Simulation summary

r2SCAN predicts that tetragonal V₂FePt₃ in No. 129 has a volumetric mass density of 14.52 g/cm³, a ΔE vs. competing phases of 17 meV/atom, an E_coh per atom of 5.75 eV atom⁻¹ and a DOS at the Fermi level of 0.70 per eV per atom.

HSE06 predicts that trigonal Mg₂ZnAs₂ in No. 156 has a calculated direct gap Eg^dir of 1.43 eV.